Calculated properties

| Crystal | Space group | Case | Method | Remark | Result |
|---|---|---|---|---|---|
| NiSi(010) (clean surface, Pnma indexing, b = shortest axis) | - | I atom (bonded to 2 Ni of the surface) of reacted SiH2I2 (split into SiH2 (on Ni and Si), I (on Ni) and I (on Si)), coverage = 0.89/nm2 | r2SCAN+rVV10 | the thin slab distorts; the surface is metastable, as it has a lower form; other products may be lower | minimum adsorbate–substrate bond length d(I–Ni) 2.61 Å; longest I–Ni bond length to the surface 2.72 Å; vertical position with respect to the top non-H surface atom prior to adsorption 2.1 Å |
| dissociation of adsorbed MoOF<sub>4</sub> into adsorbed MoF<sub>4</sub> and O on Mo(110) | - | - | RPBE//rev-vdW-DF2 | the barrier may be too low, as DFT didn't follow the whole path; it probably has a faster way to split | activation energy (E<sub>a</sub>) relative to the adsorbed reactant state 0.10 eV; energy of the activated complex relative to the reactant in the gas phase -1.91 eV |
| gaseous MoF5(NHtBu) | - | name: (tert-butylamido)pentafluoromolybdenum | ωB97M-V//ωB97X-D3(BJ) | the ion is at best metastable | ΔE for cation relaxation from the neutral equilibrium structure -1.01 eV |
| alpha-aluminum oxide | - | C–H complex (C<sub>O</sub>–H<sub>i</sub>), defect charge 0, C1 point symmetry | r2SCAN | - | d(H–C) at the defect 1.084 Å; total spin magnetic moment 1 μB |
| overlayer of Br atoms on HfSi(210) (Si termination, b < c < a) | - | surface cell area 1.07 nm² | optB88-vdW//rev-vdW-DF2 | not checked against measurements | average formation energy per adsorbate with respect to Br<sub>2</sub> gas, 7.5 adsorbates/nm² -1.92 eV; average formation energy per adsorbate with respect to Br<sub>2</sub> gas, 8.4 adsorbates/nm² -1.78 eV; average formation energy per adsorbate with respect to Br<sub>2</sub> gas, 9.4 adsorbates/nm² -1.61 eV |
| theta-CuGa<sub>2</sub> | #123 | - | PBEsol + Boltzmann transport | the same calculation in r2SCAN missed its lab check | ρ<sub>a</sub>(673 K), phonon-limited 14.8 μΩ·cm; c-axis phonon-limited resistivity at 673 K 20.0 μΩ·cm; average electrical resistivity over crystal directions at 673 K, phonon scattering only 16.2 μΩ·cm |
| amorphous InGaZnO4 with 6.9 OH per nm² | - | reaction BuSH → SBu* + H* (by S-H scission; BuSH = butanethiol), 1.16 nm² cell, gas at 10 Pa | transition-state theory on HSE06-D3(BJ)//r2SCAN+rVV10 | r2SCAN+rVV10 missed its lab check on sticking probabilities; a lower path may exist; one patch of a glass that a learned potential made; the slab has a lower form; with estimated vibrations | decadic logarithm of the rate coefficient in s⁻¹ for reaction out of the adsorbed state at 250 °C 7.9 |
| AlN | P63mc | ordered alloy with B on 1 of 2 Al sites, wurtzite structure, neutral AlBN2 cell of symmetry P3m1, B fills whole (0001) planes, in tension along [0001], other stresses relaxed | HSE06 on r2SCAN geometries | not checked against measurements; earlier instabilities weren't tested | ideal tensile strength (ITS) estimate at the critical strain from r2SCAN 58.7 GPa |
| strontium–zirconium neutral-atom pair in isolation | - | head-on approach along the lowest potential curve found, at the stated c.m. energy | scalar-relativistic PBE0 | not checked against measurements | closest-approach distance at 1000 eV 0.643 Å; closest-approach distance at 3000 eV 0.4617 Å |
| a-Si<sub>3</sub>N<sub>4</sub> with an areal density of 4.3 per nm² for NH<sub>2</sub> and 4.3 per nm² for NH | - | reaction [C2H3O2]* + Mo(CO)6 → [C2H3O2]Mo(CO)5* + CO at a full inhibitor layer of acetic acid (bound by AcOH + NH2* → C2H3O2* + NH3; 4.3 per nm²), 1.16 nm² supercell | HSE06-D3(BJ)//r2SCAN+rVV10 | not checked against measurements; its edge-sharing tetrahedra may be unusually reactive; one patch of a glass that a learned potential made; the slab has a lower form | apparent barrier (transition state vs. separated reactants) 0.77 eV; activation barrier from the adsorbed state 1.41 eV; E(adsorbed products) − E(separated reactants) 0.49 eV; net reaction energy with reactants and products at infinite separation 0.20 eV |
| amorphous In-Ga-Zn oxide (In:Ga:Zn = 10:1:1) | - | O atom (bonded to 4 In; 2.99 Å from the defect) (the higher in shift of 2 such) at interstitial H (charge -1; as H on metal; nearest metals In at 1.8 Å, In at 2.1 Å, Ga at 2.9 Å, In at 3.6 Å and In at 3.7 Å) | r2SCAN | not checked against measurements; a learned potential made the glass; usually not the lowest form at this charge; without the cell's charged background, about 0.2 eV higher per unit of positive charge; with the core hole its sign may differ | initial-state O 1s core-level binding energy shift relative to the O average in the defect-free film 0.40 eV; initial-state O 1s core-level shift (CLS) from the same atom's binding energy in the pristine structure -0.11 eV |
| gaseous Ti(NH2)3 | - | name: triamidotitanium | B2GP-PLYP-D3(BJ)//ωB97X-D3(BJ) | not checked against measurements; a ground state's spin is unsure; more diffuse functions might bind the anion more; the ion is at best metastable | EA_adiab -0.22 eV; VDE (anion) 0.09 eV |
| 4H-silicon carbide | - | substitutional Cr on the Si site (CrSi), at the k site of Si, total magnetic moment 3 μ_B for q = -1 and 4 μ_B for q = -2 | DD-r2SCAN | such barriers missed their lab check, and real ones can be far lower | classical e⁻ capture barrier (CCD curve crossing, q<sub>initial</sub> = -1) 0.00 eV; Marcus-theory energy barrier to electron capture, initial charge -1 0.00 eV |
| Ru(0001)-(2×2) with 0.25 ML of O in hcp sites | - | surface Ru atom (bonded to 9 Ru, and to O of the adsorbate; 1.2 Å below the adsorbate-free surface's top heavy atom) beside intact adsorbed acetic acid, coverage = 0.99/nm2 | PBEsol ΔSCF on r2SCAN+rVV10 geometries | - | Ru 3d5/2 BE (vs. E<sub>F</sub>, one-point calibration to experiment) 279.80 eV; Ru 3d5/2 chemical shift referenced to the substrate's own Ru 3d5/2 line -0.20 eV |
| the gas-phase dissociation RhBr4 → RhBr3 + Br | - | - | ωB97M-V//ωB97X-D3(BJ) | not checked against measurements; a ground state's spin is unsure | D_0 1.38 eV |
| bare tungsten(110) | - | HfI4 adsorbed on a full inhibitor layer of ethanol (bound by EtOH → C2H5O* + ½ H2; 6.7 per nm²), less one molecule per cell,, 1.48 nm² supercell | rev-vdW-DF2//r2SCAN+rVV10 | not checked against measurements; the reference layer relaxed to a lower form | adsorption energy for molecular (undissociated) adsorption, negative if favorable -0.45 eV |
| the gas-phase dissociation GeH3(tBu) → GeH2(tBu) + H | - | - | PBE0-D3(BJ)//ωB97X-D3(BJ) | not checked against measurements | D_0 3.45 eV |
| CO adsorbed on a free monolayer of MoS2 | - | coverage 0.72 per nm², intact | r2SCAN+rVV10 | - | net atoms-in-molecules (Bader) charge on the adsorbate -0.01 e; adsorption-induced vacuum level shift -0.01 eV |
| (100) face of bare copper | - | ordered monolayer of the thiol C8H18S (R-SH → RS* + ½ H2, R = octyl), grafting density 3.94 molecules/nm², 1 per simulation cell | optB88-vdW on rev-vdW-DF2 geometries | not checked against measurements; without the metal adatoms that real thiolates bind | energy change per molecule on reaction of the gas with the uncoated surface (negative if energy is released) -2.27 eV |
| HfO2 | Pca21 | interstitial O next to interstitial O, in its lowest form at each charge | HSE06 | not checked against measurements | trap level E<sub>t</sub> − E<sub>v</sub> (2+/0) 1.06 eV; rate of change with pressure of E<sub>T</sub> − E<sub>V</sub> for the (+2/0) level -15 meV/GPa; rate of change with pressure of E<sub>C</sub> − E<sub>T</sub> for the (+2/0) level 24 meV/GPa |
| copper–arsenic neutral-atom pair in isolation | - | different orbitals for different spins, lowest state found | scalar-relativistic Hartree-Fock | unlike r2SCAN's | twice the total spin projection (2S_z) at 0.5 Å 4 |
| [Mg(NH<sub>3</sub>)(H<sub>2</sub>O)<sub>5</sub>]2+ (solvent: water) | - | singlet state, octahedral geometry | ωB97M-V/SMD//B3LYP-D4 with 12 explicit outer waters | - | intrinsic atomic orbital charge summed over the explicit outer waters 0.46 e |
| La- and Ta-codoped o-ZrO<sub>2</sub> (Pca2₁), La at 6.25% and Ta at 6.25% of the cation sublattice | - | (001)-oriented film at 0% biaxial strain, single Zr<sub>28</sub>La<sub>2</sub>Ta<sub>2</sub>O<sub>64</sub> special quasirandom structure | PBEsol | not checked against measurements | ⟨ε^S⟩, static relative permittivity 28.5; clamped out-of-plane dielectric constant of the film (static) 29.9; average high-frequency dielectric constant ε<sub>∞</sub> 5.54; static relative permittivity ε<sub>r</sub> along the long axis a at constant strain 24.0; low-frequency dielectric constant along [010], clamped cell 31.4; ε<sub>cc</sub>(0) at fixed strain, c being the polar axis 29.9 |
| amorphous In-Ga-Zn oxide (In:Ga:Zn = 1:3:6) | - | Zn atom (bonded to 3 O and 1 H; to 4 O without the defect; 1.65 Å from the defect) at interstitial H (charge -1; as H on metal; nearest metals Zn at 1.6 Å, Zn at 1.6 Å, In at 2.7 Å, Zn at 3.1 Å and Zn at 3.2 Å) | r2SCAN | such values missed their lab check; a learned potential made the glass; usually not the lowest form at this charge; includes a lasting rearrangement of the glass | ⁶⁷Zn quadrupole coupling constant (C_Q) -12.9 MHz; EFG tensor asymmetry 0.55 |
| hydroxylated (101) face of α-cristobalite (SiO<sub>2</sub>) bearing 4.9 Q³ silanols per nm² | - | etch step (*O)3SiF + HF(g) + MeOH(g) → (*O)2SiF2 + *OH + CH3OH(g) (HF breaking the Si-O back bond, with MeOH as the proton's relay), 1.63 nm² surface cell | r2SCAN+rVV10 | - | shift in the out-of-plane dipole per cell relative to the pre-step surface (positive toward vacuum, after reaction and loss of any volatile product) -0.20 e Å |
| dissociation of adsorbed CH<sub>2</sub> into adsorbed CH and H on Rh(211) | - | - | rev-vdW-DF2 | - | breaking C-H bond distance at the TS 1.49 Å; ν‡ (magnitude of the imaginary frequency, fixed slab) 701 cm-1; Q<sub>ads</sub>^TS (Bader, net) -0.29 e; ZPE correction to the forward barrier -0.12 eV |
| gas-phase reaction Ru(nacnac)3 → Ru(nacnac)2 + nacnac | - | nacnac: N,N'-dimethyl-2,4-pentanediiminato | a collision-limit estimate on ωB97M(2)//PBE0-D3(BJ) | not checked against measurements; a ground state's spin is unsure | log10 of an upper bound on the high-pressure rate constant in s⁻¹ at 200 °C -13.8; log10 of an upper bound on the high-pressure rate constant in s⁻¹ at 300 °C -7.5; log10 of an upper bound on the high-pressure rate constant in s⁻¹ at 400 °C -3.0 |
| bare rutile TiO2(110) | - | reaction Ti* + 4 Hacac(g) → Ti vacancy holding 4 H + Ti(acac)4(g) at a top Ti atom (originally bonded to 5 O), 1.15 nm² cell | ωB97M-V//r2SCAN+rVV10 | r2SCAN+rVV10 missed its lab check on which materials etch; sensitive to the slab's thickness | overall reaction energy per atom removed -1.15 eV |
| aqueous SiH<sub>2</sub>(OH)-Ge(GeH<sub>3</sub>)<sub>3</sub> + F⁻ reaction (Si–Ge cleavage, SiGe cluster model) | - | extra explicit waters: 3, etchant: 1 M, mechanism: associative | LC-ωPBE-D3(BJ)/SMD//B3LYP-D4 | this method missed its lab check | G(reactant complex) − G(separated reactants) at 25 °C 26.6 kJ/mol; G(TS1) − G(separated reactants) for Si–F formation at 25 °C 57.5 kJ/mol; G(first intermediate, adduct) − G(separated reactants) at 25 °C 38.4 kJ/mol; Gibbs free energy of TS2 (Si–Ge bond cleavage) relative to the separated reactants at 25 °C 48.5 kJ/mol; Gibbs energy of the 2nd intermediate with respect to the infinitely separated reactants at 25 °C (bond ruptured, new group attached to the centre) 39.5 kJ/mol; Gibbs free energy of TS3 (H transfer) relative to the separated reactants at 25 °C 44.5 kJ/mol |
| Mo<sub>3</sub>Al | #223 | hydrogen trapped by the aluminum vacancy, nearest neighbors of H: 3 Mo | r2SCAN | - | ħω_min of the three H normal modes (frozen host) 110 meV; second-lowest of the three local vibrational mode energies of H (host atoms fixed) 116 meV; vibrational quantum hν of H in a rigid host (stiffest of three modes) 116 meV |
| rhenium–bismuth neutral-atom pair in isolation | - | zero of energy at infinitely separated atoms, lowest electronic state obtained | scalar-relativistic Hartree-Fock | not checked against measurements | interaction energy at a separation of 0.45 Å 8153.6 eV; interaction energy at a separation of 0.5 Å 5652.3 eV; interaction energy at a separation of 0.6 Å 2940.5 eV; interaction energy at a separation of 0.7 Å 1650.7 eV; interaction energy at a separation of 0.8 Å 970.0 eV; interaction energy at a separation of 0.9 Å 592.2 eV |
| zinc-blende SiGe | - | substitutional Mn on the Si site (MnSi), ordered phase of the alloy, minimum-energy defect configuration at each q | DD-r2SCAN | not checked against measurements | relaxation volume (charge state -1, electron reservoir at the VBM) 5.9 Å3; ΔV<sub>rel</sub> (q = -1, E<sub>F</sub> = E<sub>C</sub>) 8.6 Å3; rate of change of the formation energy with equibiaxial tensile strain in (001), charge -1, Fermi level at the top of the valence band -42 meV/%; dE_f/dε for uniaxial stress ∥ [110] (ε > 0 in tension, q = -1, E<sub>F</sub> = E<sub>VBM</sub>, min. over orientations) -20 meV/%; maximum strain derivative of the defect formation energy over orientations, uniaxial tension along [110], charge state -1, Fermi level at the VBM -20 meV/% |